According to rVV10, MnFe3Al2 (Cmmm) has a density of electronic states g(E) within roughly 0.4 eV on either side of the Fermi level of 1.086 states/eV per atom, a spin polarization ratio near the Fermi energy of 29.24 % and a maximum spin magnetic moment on a single atom of 1.576 μB.
At the GGA-PBEsol level, ZrSe (P4/nmm) (on the lattice of ZrS) shows a density of electronic states g(E) within roughly 0.2 eV on either side of the Fermi level of 0.638 states/eV per atom.